Simulation summary

[HSE06-D3(BJ)//r2SCAN+rVV10 with a CCSD(T) cluster correction] single-silanol-terminated (101) surface of α-cristobalite SiO2 with a hydroxyl density of 4.9 nm⁻², etch step (*O)3SiH + HF(g) → (*O)2SiHF + *OH (HF breaking the Si-O back bond), supercell cross-section 1.63 nm² (remark: r2SCAN+rVV10 missed its lab check on barriers): E_act (adsorbed reactants → TS) = 1.65 eV, transition state energy E_TS referenced to the free reactants = 1.02 eV, activation energy of the reverse reaction = 0.93 eV
[rev-vdW-DF2//r2SCAN+rVV10] clean Si(001)-2×1, reaction SiH2(g) → SiH2* (addition to dangling bonds; the Si atom bridges the two sites) at neighbouring atoms of two dimers in one row (bare Si and bare Si), 2.36 nm² cell (remark: r2SCAN+rVV10 missed its lab check on barriers; a lower path may exist; a state with two lone dangling bonds may have a lower, spin-polarized form): barrier height referenced to the adsorbed state = 1.01 eV, reverse reaction barrier = 0.82 eV